First-principles data

Formula	Symmetry	Case	Theory	Remark	E_vac − E_F [eV]
monoclinic Sr2AgAl(010)	P2_1/m	film 7.0 angstroms in thickness	HSE06	-	2.84
orthorhombic HfNb2IrO8(100)	Cmmm	film 10.2 angstroms in thickness	r2SCAN	-	5.43
ScAu3	Pmmn	(100) surface, 4.8 Å film	TASK	-	3.95
orthorhombic VCoNi2Si5(100)	Imm2	film 7.6 angstroms in thickness	vdW-DF3-opt2	-	4.90
Ti4Nb2Mo	-	(001)-oriented film, approximately 12 Å in thickness, {11-20}-oriented in the parent hexagonal frame, chromium in place of the outermost niobium	HSE06	-	4.25
trigonal YIr2O6(11-20)	P-31m	film 7.8 angstroms in thickness	MS-B86bl	not the ground state	5.15
orthorhombic V2MoSi(110)	Ama2	film 9.6 angstroms in thickness	PBEsol	-	4.18
IrGe	Pnma	(100) surface, 5.6 Å film	HISS+SOC	-	5.01
triclinic La8CuSn2(010)	P-1	film 19.3 angstroms in thickness	HSE06	-	3.16
rhombohedral CaIrGaAl(11-20)	R3m	film 8.5 angstroms in thickness	LDA	-	4.26
CrB-type YGe	Cmcm	(110) surface, 15.8 Å film	r2SCAN	-	2.31
rhombohedral NiAgCu4Al2(11-20)	R3m	film 4.1 angstroms in thickness	PBEsol	-	4.57
SrAgIn2	R-3m	(11-20) surface, 4.7 Å film	HSE06	-	3.56
RaN2	C2/c	(010) surface, 8.9 Å film	PBEsol	-	1.66
orthorhombic Hf2Ga2Al(100)	Fdd2	film 11.6 angstroms in thickness	HSE06	-	4.00
orthorhombic SrCrMn2F8(100)	Cmmm	film 3.5 angstroms in thickness	r2SCAN	not the ground state	3.87